We ran rev-vdW-DF2//r2SCAN+rVV10 on EtOH adsorbed on bare diamond(100), with symmetric dimers (2×1) (coverage 0.99 per nm², reacted: split into C2H5O (on C) and H (on C), 1 O-H bond opened) (remark: the same calculation in r2SCAN+rVV10 missed its lab check; other products may be lower) and found that its adsorption energy with surface reaction, referenced to the gas-phase molecule (exothermic negative) is -3.35 eV.

When an O vacancy holding one H in amorphous In-Mg oxide (In:Mg = 5:1) is calculated with HISS (remark: a learned potential made the glass; not checked against measurements), the standard deviation across sites of the minimum activation energy for a single hop of H from a metal to a hydroxyl, in the +1 charge state is 0.14 eV.

We ran HSE06 on O interstitial near the amorphous HfO₂/amorphous In₂O₃ interface (2.9 Å into the amorphous In2O3 from interface 2, bonded to 1 Hf + 2 In at charge +1, bonded to 4 In at charge -2) (remark: one site in one model; one charge is only metastable; the glass itself may hold the carrier; the defect moves or rebonds away from this site; not converged with the cell's size; this method missed its lab check) and found that its (0/-2) charge transition level above the VBM of amorphous In₂O₃ is 2.08 eV, its Ec − E(0/-2), amorphous In₂O₃ is -0.04 eV, its (0/-2) charge transition level above the VBM of amorphous HfO₂ is 2.10 eV and its Ec − E(0/-2), amorphous HfO₂ is 3.46 eV.

When interstitial H in amorphous In2O3 (in cells of 150 atoms) (mean over samples) is calculated with DD-PBE0 + transition-state theory with r2SCAN prefactors (remark: a learned potential made the glass; the activation energy is too high, to judge by measurements on In-Ga-Zn oxides), the Arrhenius activation energy of the defect diffusivity (q = +1, 100–400 °C) is 1.27 eV.